Computed values

reaction Rh(EtCp)(chd)* → Rh(chd)* + (EtCp)* on Rh(211) precovered with 1.1 (EtCp) per nm², 1.78 nm² cell, chd: 1,3-cyclohexadiene
functional: r2SCAN+rVV10//rev-vdW-DF2
remark: the same calculation in rev-vdW-DF2 missed its lab check on clean surfaces' barriers; DFT didn't follow the whole path; the slab's lower magnetic state isn't used
energy of the transition state relative to the gas-phase reactant: -3.72 eV

scission of SiH3CH3* into CH3* and SiH3* on Si-terminated WSi2 (112) in its tetragonal form, precovered with 8.0 Cl atoms per nm², 1.24 nm² of surface per periodic cell
functional: rev-vdW-DF2
remark: this method missed its lab check on clean surfaces' barriers; the layer has a lower arrangement that the search missed; the surface itself rearranges; counts from the reactant's rearranged layer; the top may be too high, as its layer is in a higher form than the reactant's; may include a further rebuilding of the surface; only an estimate, as no saddle converged
energy of the transition state relative to the gas-phase reactant: 2.78 eV
energy of the transition state less that on the clean surface, both relative to the gas: 1.89 eV

reaction Al(N(CH3)2)3* → Al(N(CH3)2)2* + N(CH3)2* on Al-terminated θ-CuAl2(001) precovered with 15.9 Al per nm², 1.83 nm² of surface per periodic cell
functional: r2SCAN+rVV10//rev-vdW-DF2
remark: the same calculation in rev-vdW-DF2 missed its lab check on clean surfaces' barriers; the surface itself rearranges
energy of the transition state relative to the gas-phase reactant: -2.22 eV
energy of the transition state less that on the clean surface, both relative to the gas: -0.39 eV

reaction Ru(CH2CHCH2)2(cod)* → Ru(CH2CHCH2)(CH2CHCH)(cod)* + H* on Ru(0001) precovered with 1.9 CH2CHCH2 per nm², 1.59 nm² cell, cod: 1,5-cyclooctadiene
functional: rev-vdW-DF2
remark: this method missed its lab check on clean surfaces' barriers; any barrier to entering the layer is left out
energy of the transition state relative to the gas-phase reactant: -1.10 eV

SiH3N(CH3)2* dissociation to SiH2N(CH3)2* and H* on CH3-precovered (8.8 nm⁻²), Si-terminated C54-TiSi2(111), 1.36 nm² of surface per periodic cell
functional: r2SCAN+rVV10//rev-vdW-DF2
remark: the same calculation in rev-vdW-DF2 missed its lab check on clean surfaces' barriers; the barrier may be far too high, as the path may not begin at the reactant's lowest pose; the surface itself rearranges; the layer rearranges into a higher form than its reference, and a lower one may exist; may include a further rebuilding of the surface
energy of the transition state relative to the gas-phase reactant: 0.64 eV

SiHCl3* → SiHCl2* + Cl* step on CsCl-type RuSi(110) with Ru/Si termination and 16.5 Ru atoms nm⁻² of precoverage, 0.97 nm² of surface per periodic cell
functional: RPBE//rev-vdW-DF2
remark: the program warned about an electronic state; the saddle is mainly another motion than the bond's breaking; further bonds break past the saddle
energy of the transition state relative to the gas-phase reactant: 0.56 eV

the reaction MoO2I2* → MoOI2* + O* on Mo(321) precovered with 7.2 CO per nm², 1.11 nm² cell
functional: rev-vdW-DF2
remark: this method missed its lab check on clean surfaces' barriers; the saddle has no imaginary mode on a rigid slab; the surface itself rearranges; the layer rearranges into a higher form than its reference, and a lower one may exist
energy of the transition state relative to the gas-phase reactant: -4.42 eV
energy of the transition state less that on the clean surface, both relative to the gas: 2.45 eV

the reaction Ni(CH2CHCH2)(Cp)* → Ni(CH2CHCH2)* + (Cp)* on Si-terminated NiSi2(111) precovered with 5.2 CH3 per nm², 1.15 nm² cell
functional: RPBE//rev-vdW-DF2
remark: DFT didn't follow the whole path
energy of the transition state relative to the gas-phase reactant: 1.88 eV

dissociation of adsorbed SiBr3N(CH3)2 into adsorbed N(CH3)2 and SiBr3 on Si-terminated ZrSi2(021) (lattice parameters c < a < b)
functional: RPBE//rev-vdW-DF2
remark: only an estimate, as no saddle converged
energy of the transition state relative to the gas-phase reactant: 1.93 eV

reaction Co(acac)3* → Co(acac)2* + acac* on Si-terminated CoSi2(111) precovered with 4.0 Si per nm², 1.49 nm² cell, acac: acetylacetonate
functional: RPBE//rev-vdW-DF2
remark: DFT didn't follow the whole path
energy of the transition state relative to the gas-phase reactant: 0.66 eV

Ta(CH3)3Cl2* → Ta(CH3)2Cl2* + CH3* on Al-terminated Al3Ta(110) with 3.6 CH3CH(CH2)CH3 nm⁻² preadsorbed, 1.4 nm² of surface per periodic cell
functional: RPBE//rev-vdW-DF2
remark: DFT didn't follow the whole path
energy of the transition state relative to the gas-phase reactant: 2.48 eV

reaction CoCp(CO)2* → Co(CO)2* + (Cp)* on Co/Si-terminated CoSi(100) precovered with 1.9 (Cp) per nm², 1.56 nm² of surface per periodic cell
functional: rev-vdW-DF2
remark: this method missed its lab check on clean surfaces' barriers; the barrier may be far too high, as the path may not begin at the reactant's lowest pose
energy of the transition state relative to the gas-phase reactant: -1.26 eV